Simulation summary

We ran r2SCAN+rVV10 on Ca3Cu2O4Br2 (I4/mmm) and found that its E_hull is 0.0 meV per atom, its cohesive energy (E_coh) is 4.81 eV atom⁻¹ and its density is 4.54 g/cm3. We ran r2SCAN+U on Y₂FeRuO₇ (Imma, orthorhombic) (at 300 K) and found that its phonon frequency at which cumulative κ_lat reaches 50% of the total is 56 cm⁻¹ and its phonon frequency at which cumulative κ_lat reaches 90% of the total is 232 cm⁻¹. We ran r2SCAN on anti-CdI2-type dititanium monoxide and found that its Ti c-axis RMS displacement at 298 K is 0.058 Å, its r.m.s. amplitude of thermal vibration of Ti transverse to the c-axis at T = 298 K is 0.059 Å, its O c-axis RMS displacement at 298 K is 0.063 Å and its r.m.s. amplitude of thermal vibration of O transverse to the c-axis at T = 298 K is 0.065 Å. We ran HSE06 on Ba₂SmInSe₅ (Cmc2₁, orthorhombic) and found that its high-frequency dielectric constant is 5.99, its index of refraction (n) is 2.45, its linear birefringence is 0.090, its below-gap reflectance is 0.176 and its αe is 40.4 Å³ per formula unit. We ran r2SCAN+SOC on holes in Sc2S3 (C2/c) and found that its Seebeck coefficient α for a doping density of 1e+18/cm³ at 600 K is 605 μV K⁻¹, its Seebeck coefficient α for a doping density of 1e+19/cm³ at 600 K is 410 μV K⁻¹, its Seebeck coefficient α for a doping density of 1e+20/cm³ at 600 K is 240 μV K⁻¹ and its Seebeck coefficient α for a doping density of 1e+21/cm³ at 600 K is 129 μV K⁻¹. When n-type conduction in sodium metagermanate (Cmc2₁, orthorhombic) is calculated with HSE06+SOC, the Seebeck coefficient α for a doping density of 1e+18/cm³ at 600 K is -477 μV K⁻¹, the Seebeck coefficient α for a doping density of 1e+19/cm³ at 600 K is -282 μV K⁻¹ and the Seebeck coefficient α for a doping density of 1e+20/cm³ at 600 K is -112 μV K⁻¹. When BiTiNbO₆ (P1, triclinic) is calculated with r2SCAN, the highest phonon frequency ω_max is 855 cm⁻¹, the frequency of the highest longitudinal optical (LO) mode at the Γ point is 855 cm⁻¹, the average phonon frequency ⟨ω⟩ is 348 cm⁻¹, the θD (from mean phonon frequency) is 667 K, the largest phonon band gap is 9 cm⁻¹ and the zero-point energy is 64.7 meV per atom. We ran r2SCAN+rVV10 on C₂H₁₂ClNNa₂O₈P₂ (P2₁/m, monoclinic) and found that its root-mean-square displacement of phosphorus atoms along a at 298 K is 0.099 Å, its P rms displacement from equilibrium along b, ⟨u_b²⟩^(1/2), at 298 K is 0.107 Å, its P c-axis RMS displacement at 298 K is 0.105 Å, its root-mean-square displacement of oxygen atoms along a at 298 K is 0.128 Å, its O rms displacement from equilibrium along b, ⟨u_b²⟩^(1/2), at 298 K is 0.142 Å and its O c-axis RMS displacement at 298 K is 0.129 Å. We ran r2SCAN+rVV10 on Au₂SeS (Cm, monoclinic) and found that its calculated band-gap energy is 0.2 eV. When DyCl3 (Cmcm) is calculated with r2SCAN+rVV10 (remark: without LO-TO splitting), the maximum zone-center phonon frequency (no LO-TO splitting) is 284 cm⁻¹. When Na₃Ca₃AlP₄ (P6₃mc, hexagonal) is calculated with r2SCAN, the frequency ω of the strongest infrared-active mode is 168 cm⁻¹, the IR intensity of the most intense mode is 826 km/mol, the total IR intensity is 4936 km/mol and the wavenumber of the highest-lying longitudinal polar phonon is 435 cm⁻¹. When Zr₂N₂Se (P6₃/mmc, hexagonal) (at 300 K) is calculated with r2SCAN, the κL is 18 W/m-K, the isotopically pure lattice thermal conductivity is 20 W/m-K, the lattice thermal conductivity of a polycrystal with 100 nm grains is 12 W/m-K, the thermal diffusivity of the lattice is 8.5 mm²/s, the volumetric specific heat at constant volume is 2.16 MJ/(m³ K) and the anharmonic phonon linewidth as a percentage of phonon frequency (weighted by heat capacity) is 0.87. When mobile holes (h⁺) in scheelite-type neodymium orthoarsenate is calculated with r2SCAN+SOC (remark: The holes are so heavy that they may hop rather than move in bands, which the calculation assumes), the maximum PF/τ at 300 K is 19 ×10¹⁰ W/(m K² s), the maximum PF/τ at 600 K is 28 ×10¹⁰ W/(m K² s) and the maximum PF/τ at 900 K is 31 ×10¹⁰ W/(m K² s). When La₂ThS₅ (Pnma, orthorhombic) is calculated with r2SCAN, the phonon contribution to the Helmholtz free energy (T = 50 K) is 32 meV per atom, the phonon contribution to the Helmholtz free energy (T = 100 K) is 28 meV per atom, the phonon contribution to the Helmholtz free energy (T = 200 K) is 10 meV per atom, the phonon contribution to the Helmholtz free energy (T = 298 K) is -19 meV per atom, the phonon contribution to the Helmholtz free energy (T = 600 K) is -152 meV per atom and the phonon contribution to the Helmholtz free energy (T = 1000 K) is -386 meV per atom. When BaPt₅ (P6/mmm, hexagonal) is calculated with r2SCAN, the a-axis resistivity at 300 K is 23 μΩ-cm and the ρc(300 K) is 17 μΩ-cm. When delafossite CoPdO2 (R-3m) is calculated with r2SCAN+U, the average linear TEC at T = 1000 K is 8.2 ppm/K and the average linear TEC at T = 1300 K is 8.3 ppm/K.